| Compound | Symmetry | Method | Remark | Bulk modulus [GPa] |
|---|---|---|---|---|
| YNi2In | R-3m | HSE | - | 80 |
| Al4S4BrClI2 | P1 | HSE06+D3(BJ) | - | 16 |
| CoPdB2 | Amm2 | GGA-PBEsol | - | 273 |
| CaCuRuSi2 | I-4m2 | HSE | - | 103 |
| BaCa2FeO5 | Immm | GGA-PBEsol | doubtful | 128 |
| Pt6AuSb | Fm-3m | SG4 | - | 246 |
| SrCuIn | C2/m | PET-OMat-S (machine-learned potential) | - | 39 |
| In2Al3As3P2 | Imm2 | PET-OMat-S (machine-learned potential) | - | 63 |
| MoAu2Ag | P4/mmm | MACE-MPA-0 (machine-learned potential) | - | 149 |
| Li4CuNCl2 | Immm | GGA-PBEsol | - | 41 |
| TaNbCSe2 | P3m1 | rev-vdW-DF2 | - | 67 |
| HfTiOS | R3m | GGA-PBEsol | - | 186 |